First-principles data

r2SCAN predicts that an In atom (bonded to 5 O and 1 H; to 5 O without the defect; 1.94 Å from the defect) at interstitial H (charge -1; as H on metal; nearest metals Zn at 1.8 Å, In at 1.9 Å, Zn at 2.5 Å, Ga at 2.8 Å and In at 3.1 Å) in amorphous InGaZnO4 of low density (5.53 g/cm³) (remark: such values missed their lab check, which had only other elements; a learned potential made the glass; usually not the lowest form at this charge) has a C_Q (e²qQ/h) of ¹¹⁵In of -185 MHz and a quadrupole asymmetry parameter η of 0.30. RPBE//r2SCAN+rVV10 predicts that the reaction O-Ru(EtCp)* + H2 → O-RuH* + EtCpH (co-reactant's ligand exchange; following O-H* + Ru(EtCp)(dmpd) → O-Ru(EtCp)* + Hdmpd; the grafted Ru is bonded to one O and one OH of the surface; dmpd = 2,4-dimethylpentadienyl) on α-cristobalite SiO2(101) with 4.9 single silanols per nm² (1.63 nm² cell) (remark: not checked against measurements; the reference surface relaxed to a lower form) has an energy of adsorption before reaction, with negative values for bound states of -0.05 eV, a reaction energy from separated reactants to separated products of 2.38 eV and an E_rxn at the most stable site found (separated products vs. separated reactants) of 2.39 eV. r2SCAN predicts that N at the Σ5 symmetric tilt grain boundary with [001] tilt axis and (310) GB plane in bcc Mo (ground-state solute position, one solute per 0.78 nm² of boundary) has a distance from the N solute to the nearest Mo atom of 2.11 Å, a Bader charge of the N solute of -1.50 e and a Voronoi volume VV of solute N of 10.2 Å3. RPBE on r2SCAN geometries predicts that the recoil ejection of SiF from the surface of dimerized Si(100) (2×1) carrying 6.8 F atoms/nm² on former H sites of an adlayer of one H per dimer atom (COM kick to SiF along the outward normal, 3 Si-Si bonds to slab, group's Si at depth 1.51 Å from topmost atom, A_cell = 1.18 nm², T = 0 K) (remark: the same calculation in r2SCAN missed its lab check on differences between elements' cohesive energies) has an energy to remove a neutral SiF fragment to infinity without any relaxation of 5.46 eV. PBEsol + defect scattering theory predicts that the As_Cu defect in Cu in No. 225 has a dρ_0/dc (c → 0) of 5.97 μΩ cm per at.%. r2SCAN+rVV10//rev-vdW-DF2 gives Si2H6(ads) → 2 SiH3(ads) on NiSi(111) with Ni/Si termination (remark: the same calculation in rev-vdW-DF2 missed its lab check) a transition-state energy relative to the adsorbed reactant of 0.53 eV and an apparent activation energy relative to the gas-phase reactant of -0.07 eV. r2SCAN+rVV10 with HSE06 band edges gives the Pd_i defect in alpha-SnO (under the most favourable growth conditions for the dopant, Δμ_Pd = -1.1 eV relative to the elemental phase) (remark: an unsure finite-size correction; a lower state may be missing; not checked against measurements) a formation energy in the +2 charge state with the Fermi level at the valence band maximum of 2.96 eV, a formation energy in the 0 charge state with the Fermi level at the valence band maximum of 2.46 eV and a defect formation enthalpy with the Fermi energy at midgap of 2.46 eV. r2SCAN predicts that the V_In defect in bixbyite In2O3 in No. 206 (In site with 6 O ligands, mean bond length 2.18 Å, net spin moment 1 μB when the charge is -2 and 0 μB when it is -3, metastable geometry at charge -2) (remark: one charge is never the lowest (negative U); such energies were too low in their lab check) has a vertical photoluminescence energy for electron capture at charge -2 of 0.14 eV and a vertical photoionisation energy for electron release from charge state -3 of 0.90 eV. PBEsol on HSE06 geometries predicts that the C_i defect in 3C-SiC in No. 216 (3C polytype, charge 0, spin 1, about D2d symmetry, nucleus: Si with 4 C at 1.87 to 1.89 Å, 7.33 Å from the atom with the most spin, mean of 8 alike) (remark: not a gapped ground state in this method) has a ∫(ρ↑ − ρ↓) dV over the atom's Voronoi cell of 0.004 electrons. r2SCAN+rVV10 predicts that an Al atom (in CH3Al; bonded to C, and to 3 O of the surface) of reacted AlHMe2 (split into CH3Al (on O), H (on Al) and CH3 (on Al)) on bare (0001) surface of α-Al2O3 (0.73 nm⁻² coverage) (remark: other products may be lower) has a r(Al-C) of 1.92 Å, a shortest Al–O_surf bond distance of 1.81 Å, a d_max(Al–O_surf) of 1.86 Å and a height relative to the topmost heavy atom of the surface before adsorption of 1.0 Å. r2SCAN+rVV10 gives zincblende AlN containing substitutional Zn (8.33 at.%, cation basis) and O (8.33 at.%, anion basis) (stress-free, Al44Zn4N44O4 SQS supercell, one configuration) an ECN(Al) of 4.0, an average bond length lav of Al of 1.884 Å, an ECN(Zn) of 3.8, an average bond length lav of Zn of 2.001 Å, an ECN(O) of 3.5 and an average bond length lav of O of 1.904 Å. HSE06 (partly with r2SCAN force constants) + T-matrix and Boltzmann transport gives the O_i defect in zincblende GeSi (BTE-RTA at 300 K, ordered configuration, neutral defect density 1 × 10^20 cm^-3) (remark: the same calculation in r2SCAN missed its lab check; from a small supercell, whose images affect the defect strongly; the real, disordered material conducts heat much less well; rough, as an atom is too loosely held to be harmonic) a 50% accumulation frequency of the lattice thermal conductivity of 1.7 THz and a MFP at the 50% point of the phonon thermal conductivity accumulation function of 860 nm.